First-principles data

Formula	Symmetry	System	Method	Result
monoclinic WVGeSi3	Cm, monoclinic	-	r²SCAN	average V-site bond length (10 nearest neighbors) 2.603 Å
hexagonal Sc4InAl	P-6m2, hexagonal	+1.5% shear strain between [0001] and [1-100]	HSE06	softest optical mode frequency at q = 0 (negative if unstable) 82.42 1/cm
tetragonal MoIr4Al5	P4/mmm, tetragonal	-	MACE-MPA-0 (machine-learned potential)	B0 231 GPa
monoclinic YWN3	P21/m, monoclinic	-	r²SCAN	B0 101 GPa